Zr3S4Te2 [P3m1, trigonal], at 4.5 GPa by r2SCAN+D3(BJ) => near-Fermi-level density of states (DOS, window half-width ≈ 0.2 eV) 0.231 states/eV per atom
Ir7CoMn4 [C2, monoclinic], lattice fixed to that of Ru4CoIr7 by GGA-PBEsol (remark: doubtful) => near-Fermi-level density of states (DOS, window half-width ≈ 0.4 eV) 1.131 states/eV per atom, degree of spin polarisation around EF 9.37 %, maximum atom-resolved spin moment 2.261 Bohr magnetons
Au2MgSiS2Se2 [C2, monoclinic] by r²SCAN (remark: doubtful) => direction-averaged hole mass mh (harmonic mean) 1.077 m_e
ordered CGe0.25Si1.75 [P3m1, trigonal] by optPBE-vdW => near-Fermi-level density of states (DOS, window half-width ≈ 0.4 eV) 0.180 states/eV per atom
NiCo5Cr2 [I4/mmm, tetragonal] by r²SCAN => mean atomic volume 11 Å^3/atom
MgPb2Se3 [Immm, orthorhombic], biaxially strained by +2% in the (001) plane by DD-r2SCANH => calculated VBM–CBM gap 1.3 eV
Cd2SnGeS6 [R3] by r2SCAN+D3(BJ) => ΔHf -0.5 eV/atom
CrScO4 [I41/amd, tetragonal], initialized in the I41/amd phase by MACE-MPA-0 (machine-learned potential) => lowest zone-centre optic mode frequency (negative when imaginary) 59.10 1/cm